Calculated properties

1. Mn6V5Si in Cmmm, (010) surface, 18.0 Å thick film: r²SCAN (remark: doubtful) surface energy 2.36 J/m²
2. WTa6C7 in C2/m, (100) surface, 9.8 Å thick film: WC (remark: doubtful: it includes the strain energy of another functional's geometry) surface energy 2.49 J/m²
3. SrY2S3 in P-3m1, (11-20) surface, 5.9 Å film: r²SCAN surface energy 1.07 J/m²
4. Sc2PtPdGa4 in Amm2, (010) surface, 4.2 Å film: PET-OMAD-S (machine-learned potential) surface energy 1.47 J/m²
5. CuNi in C2/m, (001) surface, 4.2 Å thick film: r²SCAN (remark: doubtful: it includes the strain energy of another functional's geometry) surface energy 2.02 J/m²
6. AlY in Pm-3m, (110) surface, 12.6 Å film: SevenNet-l3i5 (machine-learned potential) surface energy 0.87 J/m²
7. GaKSe2 in C2/c, (001) surface, 21.4 Å thick film: r²SCAN surface energy 0.34 J/m²
8. Al3Rh2Ir in P4/mmm, (101) surface, 11.3 Å thick film: LDA (remark: doubtful: it includes the strain energy of another functional's geometry) surface energy 2.75 J/m²
9. triclinic cupric tungstate in P-1, (110) surface, 3.4 Å thick film: LDA (remark: not the ground state; doubtful: it includes the strain energy of another functional's geometry) surface energy 0.68 J/m²
10. Ru2Ir2CuAl3 in R-3m, (11-20) surface, 4.2 Å film: r²SCAN surface energy 2.48 J/m²
11. GaB2P3 in Imm2, (100) surface, 6.7 Å film: r²SCAN surface energy 1.21 J/m²
12. Ti2Ge in I4/mmm, (001) surface, 7.1 Å thick film: PET-OMat-S (machine-learned potential) surface energy 1.40 J/m²